Computed values

| Crystal | Space group | Case | Method | N(E) within ~0.4 eV of EF [states/eV per atom] |
|---|---|---|---|---|
| tetragonal AlPdPt2 | P4/mbm | Zn atom occupying an Al lattice site, site fraction 1/8 | r2SCAN | 0.533 |